Simulation summary

[ωB97M-V//ωB97X-D3(BJ)] gas-phase reaction e + (SiF3)2O → SiF3⁺ + SiF3O + 2e, parent molecule: hexafluorodisiloxane (remark: not checked against measurements): 0 K thermochemical threshold energy = 15.44 eV
[PBE0-D3(BJ)//ωB97X-D3(BJ)] gas-phase dissociative electron attachment e⁻ + GaCl2(Me-amd) → GaCl2⁻ + Me-amd, Me-amd: N,N'-dimethylacetamidinato (remark: not checked against measurements): 0 K thermochemical threshold energy = 1.03 eV